Relaxed structures from a DFT study of In on Zn's site at the Se core of the 30° Shockley partial in ZnSe (F-43m)

They can include metastable forms and reference structures, such as a clean host or a free molecule. Learned potentials proposed many of the starting structures, and made any amorphous part.

The host after the guest has left (288 Se and 288 Zn atoms), relaxed in r2SCAN:
576
Lattice="21.4935 -19.6491 0.9503 20.2659 19.6491 -1.1305 0 0 16.0278" pbc="T T T"
Se 11.005 9.365 -0.533
Zn 27.24 10.259 -0.529
Se 27.235 12.681 -0.496
Se 15.688 6.107 -0.376
Zn 24.958 6.977 -0.414
Se 17.986 9.383 -0.378
Se 24.938 9.412 -0.435
Zn 13.326 10.175 -0.437
Zn 20.3 10.21 -0.378
Se 13.353 12.654 -0.436
Se 20.31 12.662 -0.359
Zn 15.684 13.46 -0.366
Zn 22.628 13.499 -0.393
Zn 22.726 3.688 -0.266
Se 22.667 6.133 -0.349
Zn 17.998 6.924 -0.345
Se 22.657 15.945 -0.327
Zn 18.073 16.76 -0.278
Se 20.442 2.855 -0.24
Se 25.25 -0.425 -0.067
Zn 20.606 0.408 -0.084
Zn 27.492 0.466 -0.092
Zn 13.632 0.33 -0.013
Se 16.153 -3.683 0.137
Se 23.12 -3.682 0.095
Zn 18.442 -2.863 0.082
Zn 25.428 -2.884 0.124
Se 30.204 -3.628 0.234
Se 13.913 -6.956 0.315
Se 27.865 -6.948 0.254
Zn 30.187 -6.134 0.329
Zn 11.549 -2.844 0.31
Zn 9.287 -6.149 0.527
Se 9.272 -3.747 0.57
Zn 32.555 -2.915 0.572
Se 37.228 -3.721 0.655
Zn 4.718 -2.857 0.736
Se 4.79 -0.412 0.847
Se 32.767 -0.417 0.849
Se 39.685 -0.426 0.797
Zn 37.411 0.418 0.85
Zn 2.535 0.426 0.948
Se 37.583 2.866 1.054
Zn 5.125 3.668 1.191
Zn 33.084 3.798 1.198
Se 33.069 6.211 1.264
Zn 30.743 0.67 1.406
Se 9.893 2.762 1.448
Se 30.755 3.035 1.449
Zn 7.524 6.885 1.398
Se 12.184 6.081 1.545
Zn 28.414 7.031 1.454
Se 28.409 9.451 1.461
Zn 26.086 13.508 1.521
Zn 12.204 3.593 1.602
Se 26.134 6.159 1.585
Zn 14.498 6.901 1.616
Se 14.499 9.374 1.575
Se 21.466 9.396 1.623
Zn 16.818 10.19 1.622
Zn 23.773 10.231 1.576
Se 16.838 12.653 1.637
Se 23.772 12.67 1.601
Zn 19.162 13.479 1.65
Se 16.954 2.854 1.727
Se 23.902 2.858 1.746
Zn 19.249 3.672 1.748
Zn 26.163 3.726 1.661
Se 19.187 6.124 1.666
Zn 21.489 6.949 1.652
Se 19.205 15.935 1.718
Zn 21.534 16.779 1.69
Zn 10.113 0.259 1.754
Se 21.789 -0.419 1.934
Se 28.71 -0.409 1.937
Zn 17.152 0.406 1.923
Zn 24.066 0.415 1.917
Se 14.89 -0.428 1.98
Se 24.252 -16.768 2.108
Zn 19.645 -15.943 2.13
Se 19.628 -3.68 2.093
Se 26.64 -3.677 2.15
Zn 14.978 -2.867 2.144
Zn 21.927 -2.87 2.084
Se 19.704 -13.491 2.205
Se 26.663 -13.509 2.228
Zn 22.031 -12.673 2.19
Se 22.044 -10.214 2.211
Zn 17.415 -9.385 2.243
Zn 24.367 -9.411 2.232
Se 17.383 -6.944 2.221
Se 24.356 -6.945 2.194
Zn 26.676 -6.155 2.243
Zn 19.688 -6.129 2.177
Zn 28.961 -2.897 2.194
Zn 15.125 -12.636 2.286
Se 29.022 -10.27 2.32
Se 15.103 -10.205 2.319
Zn 12.749 -6.148 2.333
Se 12.713 -3.729 2.284
Zn 31.339 -9.452 2.405
Se 31.353 -6.958 2.35
Zn 10.462 -9.395 2.47
Se 10.448 -6.978 2.51
Zn 33.688 -6.184 2.513
Se 33.733 -3.7 2.577
Zn 8.137 -2.848 2.572
Se 5.826 -3.717 2.716
Zn 36.088 -2.903 2.663
Se 36.233 -0.435 2.84
Zn 6.03 0.394 2.823
Zn 40.852 0.421 2.812
Se 1.366 -0.412 2.939
Zn 33.991 0.464 2.874
Se 8.206 -0.505 2.987
Zn 36.479 3.721 3.069
Se 6.285 2.854 3.194
Se 34.152 2.889 3.18
Zn 31.913 7.027 3.286
Zn 8.679 3.549 3.403
Se 8.678 6.059 3.422
Se 29.593 6.235 3.444
Zn 29.556 3.829 3.469
Zn 10.998 6.883 3.53
Se 11.008 9.375 3.475
Zn 27.241 10.261 3.478
Se 27.238 12.684 3.512
Se 13.451 2.829 3.649
Se 15.696 6.116 3.632
Zn 24.959 6.978 3.592
Se 17.99 9.389 3.629
Se 24.94 9.414 3.572
Zn 13.33 10.181 3.57
Zn 20.304 10.213 3.629
Se 13.355 12.659 3.572
Se 20.313 12.666 3.648
Zn 15.686 13.463 3.641
Zn 22.631 13.504 3.613
Se 27.337 2.89 3.67
Zn 15.75 3.652 3.713
Zn 22.727 3.69 3.74
Se 22.668 6.134 3.657
Zn 18.006 6.93 3.663
Se 22.663 15.949 3.679
Zn 18.075 16.761 3.731
Se 20.443 2.857 3.764
Se 11.449 -0.465 3.939
Se 18.337 -0.415 3.939
Se 25.25 -0.424 3.94
Zn 20.615 0.41 3.925
Zn 27.492 0.466 3.915
Zn 13.689 0.375 3.965
Se 20.771 -16.774 4.126
Zn 23.112 -15.95 4.115
Se 16.163 -3.688 4.149
Se 23.12 -3.681 4.102
Zn 18.45 -2.863 4.09
Zn 25.427 -2.882 4.131
Se 23.176 -13.489 4.19
Zn 18.568 -12.661 4.216
Zn 25.514 -12.691 4.227
Se 18.568 -10.213 4.242
Se 25.532 -10.22 4.24
Zn 20.884 -9.398 4.214
Se 20.862 -6.944 4.184
Zn 16.215 -6.127 4.228
Zn 23.174 -6.141 4.188
Se 30.203 -3.629 4.24
Se 16.247 -13.487 4.277
Zn 13.944 -9.39 4.335
Zn 27.865 -9.438 4.31
Se 13.919 -6.963 4.329
Se 27.866 -6.951 4.259
Zn 30.186 -6.135 4.333
Zn 11.53 -2.868 4.277
Se 11.629 -10.202 4.46
Zn 9.293 -6.152 4.533
Se 9.264 -3.747 4.57
Zn 32.555 -2.915 4.578
Se 37.229 -3.719 4.663
Zn 4.724 -2.846 4.735
Se 4.805 -0.399 4.835
Se 39.686 -0.425 4.806
Se 32.767 -0.417 4.855
Zn 2.546 0.426 4.949
Zn 37.412 0.418 4.857
Se 37.582 2.866 5.061
Zn 5.131 3.671 5.191
Zn 33.085 3.797 5.205
Se 33.069 6.211 5.272
Zn 30.743 0.671 5.413
Zn 7.522 6.894 5.409
Se 9.894 2.785 5.458
Se 30.756 3.035 5.457
Zn 28.415 7.034 5.461
Se 28.411 9.455 5.469
Zn 26.086 13.512 5.526
Zn 12.218 3.598 5.618
Se 12.187 6.085 5.553
Se 26.135 6.161 5.593
Zn 14.502 6.906 5.624
Se 14.501 9.378 5.582
Se 21.469 9.399 5.63
Zn 16.821 10.193 5.63
Zn 23.776 10.234 5.582
Se 16.841 12.656 5.645
Se 23.774 12.673 5.607
Zn 10.006 0.297 5.726
Se 16.964 2.857 5.738
Zn 26.163 3.729 5.668
Se 19.192 6.127 5.673
Zn 21.494 6.952 5.659
Zn 19.165 13.482 5.657
Se 19.21 15.938 5.725
Zn 21.541 16.781 5.696
Se 23.903 2.859 5.753
Zn 19.258 3.675 5.756
Se 21.79 -0.417 5.945
Se 28.71 -0.408 5.944
Zn 17.16 0.408 5.926
Zn 24.067 0.416 5.926
Se 14.893 -0.422 5.973
Se 24.257 -16.766 6.112
Zn 19.644 -15.943 6.136
Se 19.631 -3.68 6.103
Zn 14.978 -2.865 6.144
Zn 21.93 -2.869 6.093
Se 19.704 -13.491 6.212
Se 26.664 -13.505 6.233
Zn 22.03 -12.671 6.195
Se 22.044 -10.213 6.217
Zn 24.367 -9.409 6.236
Se 17.386 -6.944 6.231
Se 24.356 -6.944 6.2
Zn 26.676 -6.153 6.246
Zn 19.691 -6.129 6.186
Se 26.64 -3.676 6.155
Zn 28.962 -2.897 6.2
Zn 15.126 -12.637 6.294
Se 29.022 -10.263 6.328
Se 15.106 -10.206 6.329
Zn 17.417 -9.386 6.252
Zn 12.748 -6.135 6.335
Se 12.704 -3.711 6.274
Zn 31.34 -9.446 6.412
Se 31.354 -6.954 6.357
Zn 10.463 -9.388 6.479
Se 10.448 -6.968 6.523
Zn 33.689 -6.181 6.52
Se 33.733 -3.698 6.584
Zn 8.132 -2.844 6.57
Se 5.824 -3.711 6.721
Zn 36.088 -2.902 6.67
Se 36.233 -0.434 6.847
Zn 6.02 0.402 6.821
Zn 40.859 0.421 6.818
Se 1.376 -0.409 6.944
Zn 33.991 0.464 6.881
Se 8.188 -0.508 7.031
Zn 36.479 3.72 7.077
Se 6.286 2.859 7.2
Se 34.153 2.889 7.187
Zn 31.914 7.029 7.293
Zn 8.68 3.55 7.422
Se 8.678 6.062 7.43
Zn 29.557 3.83 7.476
Se 29.594 6.237 7.451
Zn 10.998 6.89 7.536
Se 11.008 9.38 7.481
Zn 27.243 10.267 7.485
Se 27.24 12.692 7.517
Se 15.7 6.12 7.639
Zn 24.96 6.981 7.6
Se 17.994 9.392 7.636
Se 24.942 9.418 7.58
Zn 13.331 10.184 7.577
Zn 20.308 10.217 7.636
Se 13.356 12.661 7.578
Zn 15.687 13.465 7.648
Zn 22.636 13.507 7.62
Se 13.458 2.832 7.66
Se 27.338 2.891 7.677
Zn 15.756 3.657 7.722
Zn 22.728 3.691 7.749
Se 22.67 6.136 7.665
Zn 18.01 6.934 7.67
Se 20.318 12.669 7.656
Se 22.671 15.954 7.687
Zn 18.076 16.763 7.736
Se 20.445 2.858 7.774
Se 11.459 -0.464 7.879
Se 18.33 -0.413 7.949
Se 25.251 -0.424 7.948
Zn 20.611 0.411 7.934
Zn 27.493 0.467 7.922
Zn 13.697 0.375 7.962
Se 20.772 -16.774 8.131
Zn 23.112 -15.948 8.116
Se 23.122 -3.682 8.11
Zn 18.448 -2.861 8.097
Zn 25.429 -2.883 8.138
Se 23.175 -13.487 8.196
Zn 18.569 -12.661 8.223
Zn 25.51 -12.686 8.23
Se 25.531 -10.216 8.245
Zn 20.886 -9.399 8.221
Se 20.864 -6.945 8.192
Zn 16.215 -6.123 8.235
Zn 23.176 -6.141 8.196
Se 16.158 -3.682 8.154
Se 30.204 -3.626 8.247
Se 16.249 -13.488 8.285
Se 18.57 -10.214 8.25
Zn 13.944 -9.384 8.341
Zn 27.861 -9.426 8.313
Se 13.917 -6.954 8.332
Se 27.865 -6.943 8.265
Zn 30.187 -6.131 8.341
Zn 11.534 -2.86 8.282
Se 11.631 -10.199 8.466
Zn 9.292 -6.133 8.545
Se 9.26 -3.723 8.585
Zn 32.555 -2.914 8.586
Se 37.23 -3.718 8.669
Zn 4.731 -2.838 8.744
Se 39.687 -0.424 8.811
Se 4.815 -0.388 8.852
Se 32.767 -0.416 8.863
Zn 37.413 0.418 8.863
Zn 2.548 0.427 8.959
Se 37.584 2.866 9.068
Zn 5.118 3.682 9.189
Zn 33.085 3.798 9.212
Se 33.07 6.212 9.278
Zn 30.743 0.672 9.42
Zn 7.511 6.92 9.4
Se 9.905 2.792 9.473
Se 30.756 3.036 9.463
Zn 28.415 7.036 9.468
Se 28.412 9.457 9.475
Zn 26.095 13.524 9.533
Zn 12.219 3.619 9.62
Se 12.19 6.099 9.559
Se 26.136 6.162 9.6
Zn 14.507 6.911 9.63
Se 14.503 9.382 9.589
Se 21.472 9.402 9.638
Zn 16.823 10.195 9.636
Zn 23.779 10.24 9.59
Se 23.781 12.681 9.614
Se 16.961 2.857 9.748
Zn 26.163 3.729 9.675
Se 19.192 6.128 9.682
Zn 21.494 6.954 9.667
Se 16.842 12.658 9.651
Zn 19.166 13.483 9.664
Se 19.21 15.939 9.731
Zn 21.539 16.782 9.702
Zn 10.216 0.315 9.78
Se 23.903 2.859 9.761
Zn 19.256 3.675 9.765
Zn 17.146 0.407 9.936
Zn 24.066 0.416 9.933
Se 14.874 -0.418 9.988
Se 21.789 -0.418 9.952
Se 28.711 -0.408 9.951
Se 24.252 -16.764 10.117
Zn 19.646 -15.943 10.143
Se 19.63 -3.679 10.109
Zn 21.929 -2.869 10.1
Se 19.705 -13.491 10.219
Se 26.66 -13.497 10.236
Zn 22.032 -12.672 10.204
Se 22.045 -10.213 10.225
Zn 24.369 -9.41 10.245
Se 17.386 -6.943 10.236
Se 24.358 -6.945 10.209
Zn 19.691 -6.129 10.192
Se 26.641 -3.676 10.164
Zn 14.977 -2.861 10.152
Zn 28.962 -2.896 10.208
Zn 15.126 -12.635 10.3
Se 15.106 -10.204 10.333
Se 29.019 -10.246 10.33
Zn 17.417 -9.385 10.258
Zn 26.677 -6.153 10.257
Zn 12.75 -6.13 10.341
Se 12.702 -3.706 10.278
Zn 31.342 -9.443 10.421
Se 31.355 -6.951 10.365
Zn 10.463 -9.386 10.484
Se 10.45 -6.966 10.526
Zn 33.69 -6.18 10.528
Se 33.734 -3.697 10.591
Zn 8.164 -2.853 10.629
Se 5.843 -3.692 10.73
Zn 36.089 -2.902 10.676
Zn 40.856 0.422 10.824
Se 1.373 -0.409 10.95
Se 8.203 -0.437 10.934
Se 36.233 -0.434 10.853
Zn 5.973 0.447 10.862
Zn 33.992 0.464 10.888
Zn 36.48 3.721 11.083
Se 6.277 2.887 11.202
Se 34.153 2.89 11.193
Zn 31.914 7.028 11.299
Zn 8.668 3.628 11.407
Se 8.668 6.109 11.422
Zn 29.557 3.83 11.483
Se 29.594 6.236 11.457
Zn 11.002 6.89 11.549
Se 11.009 9.38 11.49
Zn 27.242 10.266 11.491
Se 27.238 12.692 11.524
Se 15.694 6.118 11.648
Zn 24.96 6.981 11.607
Se 17.991 9.39 11.643
Se 24.941 9.418 11.586
Zn 13.332 10.183 11.586
Zn 20.305 10.215 11.643
Se 13.356 12.66 11.586
Zn 22.633 13.504 11.628
Se 13.45 2.838 11.663
Se 27.338 2.891 11.684
Zn 15.753 3.657 11.733
Se 22.669 6.135 11.672
Zn 18.006 6.932 11.679
Se 20.315 12.667 11.662
Zn 15.687 13.464 11.656
Se 22.665 15.951 11.693
Zn 18.075 16.762 11.743
Se 20.443 2.857 11.782
Zn 22.727 3.69 11.755
Se 11.447 -0.454 11.92
Zn 20.607 0.41 11.94
Zn 27.493 0.467 11.929
Se 18.325 -0.414 11.954
Se 25.25 -0.424 11.954
Zn 13.689 0.396 11.99
Se 20.772 -16.773 12.139
Zn 23.113 -15.947 12.127
Se 23.121 -3.682 12.117
Zn 18.445 -2.862 12.103
Zn 25.428 -2.883 12.146
Se 23.177 -13.487 12.205
Zn 18.569 -12.661 12.23
Zn 25.514 -12.689 12.243
Zn 20.886 -9.399 12.228
Se 20.863 -6.945 12.199
Zn 16.213 -6.123 12.241
Zn 23.176 -6.141 12.203
Se 16.156 -3.683 12.159
Se 16.249 -13.487 12.292
Se 18.569 -10.213 12.257
Se 25.532 -10.219 12.255
Zn 13.944 -9.384 12.346
Zn 27.864 -9.433 12.329
Se 13.916 -6.954 12.337
Se 27.866 -6.947 12.275
Zn 30.187 -6.132 12.35
Se 30.204 -3.627 12.254
Zn 11.539 -2.856 12.293
Se 11.631 -10.2 12.471
Zn 9.291 -6.144 12.549
Se 9.27 -3.73 12.61
Zn 32.555 -2.915 12.593
Se 37.23 -3.719 12.676
Zn 4.725 -2.849 12.753
Se 39.686 -0.425 12.817
Se 4.803 -0.4 12.861
Se 32.768 -0.417 12.869
Zn 37.412 0.418 12.871
Zn 2.539 0.429 12.967
Zn 9.398 0.277 13.084
Se 37.583 2.866 13.075
Zn 5.125 3.673 13.218
Zn 33.085 3.797 13.218
Se 33.07 6.211 13.284
Zn 30.743 0.671 13.426
Se 9.819 2.761 13.408
Zn 7.519 6.897 13.435
Se 30.756 3.035 13.47
Zn 28.415 7.034 13.474
Se 28.411 9.454 13.481
Zn 26.086 13.512 13.544
Zn 12.171 3.54 13.627
Se 12.167 6.048 13.566
Se 26.135 6.161 13.606
Zn 14.481 6.886 13.639
Se 14.494 9.364 13.596
Se 21.467 9.397 13.644
Zn 16.813 10.184 13.644
Zn 23.774 10.232 13.597
Se 23.773 12.672 13.622
Zn 26.163 3.728 13.682
Se 19.188 6.124 13.688
Zn 21.49 6.95 13.673
Se 16.837 12.65 13.658
Zn 19.161 13.478 13.671
Se 19.206 15.935 13.738
Zn 21.536 16.778 13.71
Se 16.957 2.853 13.754
Se 23.902 2.858 13.767
Zn 19.252 3.671 13.772
Zn 17.136 0.402 13.942
Zn 24.065 0.415 13.939
Se 14.866 -0.419 14
Se 21.788 -0.419 13.957
Se 28.71 -0.409 13.958
Se 24.253 -16.766 14.126
Se 19.628 -3.68 14.115
Zn 21.927 -2.87 14.106
Zn 19.645 -15.943 14.151
Se 19.705 -13.491 14.226
Zn 22.032 -12.672 14.211
Se 22.045 -10.214 14.232
Se 17.384 -6.943 14.243
Se 24.357 -6.945 14.216
Zn 19.689 -6.129 14.199
Se 26.641 -3.677 14.171
Zn 14.967 -2.862 14.155
Zn 28.962 -2.897 14.215
Se 26.663 -13.505 14.251
Zn 15.126 -12.635 14.307
Se 29.02 -10.261 14.346
Se 15.105 -10.204 14.339
Zn 17.416 -9.384 14.264
Zn 24.368 -9.411 14.253
Zn 26.677 -6.154 14.264
Zn 12.747 -6.126 14.345
Se 12.697 -3.706 14.292
Zn 31.339 -9.447 14.43
Se 31.354 -6.955 14.373
Zn 10.463 -9.389 14.489
Se 10.449 -6.97 14.531
Zn 33.689 -6.182 14.535
Se 33.733 -3.699 14.598
Zn 8.133 -2.83 14.63
Se 5.826 -3.711 14.739
Zn 36.087 -2.903 14.683
Zn 40.854 0.421 14.832
Se 36.233 -0.434 14.86
Zn 6.013 0.361 14.878
Zn 33.991 0.464 14.895
Se 8.223 -0.472 15.001
Se 1.37 -0.412 14.957
Zn 36.479 3.721 15.09
Se 6.264 2.836 15.22
Se 34.152 2.89 15.201
Zn 31.914 7.027 15.306
Zn 8.66 3.505 15.424
Se 8.674 6.033 15.441
Zn 29.556 3.829 15.489
Se 29.593 6.235 15.464
Zn 10.989 6.871 15.549
Se 13.431 2.803 15.668
Se 27.337 2.89 15.69
Zn 15.725 3.64 15.731
Se 11.423 -0.503 15.934
Se 18.326 -0.415 15.958
Se 20.771 -16.775 16.146
Zn 23.112 -15.95 16.136
Se 23.176 -13.489 16.212
Zn 18.569 -12.661 16.237
Zn 20.885 -9.399 16.235
Se 20.862 -6.945 16.206
Zn 16.21 -6.122 16.247
Zn 23.175 -6.142 16.21
Se 16.248 -13.487 16.298
Zn 25.513 -12.69 16.251
Se 18.568 -10.213 16.263
Se 25.532 -10.22 16.263
Zn 27.863 -9.434 16.336
Zn 13.943 -9.384 16.352
Se 11.63 -10.202 16.477
